Task: estimate the PET-OMat-S (machine-learned potential) result for a copper dopant on a cobalt site in NiCo2RuSi8 (space group P4/mmm, no. 123) (1-in-4 replacement).
Answer: substitution energy 1.31 eV

Q: What does DFT-PBEsol give for a tantalum dopant on a scandium site (site 2 of 2) in InCdSc6 (space group P-6m2, no. 187) (1-in-18 replacement)?
A: The substitution energy is 0.91 eV.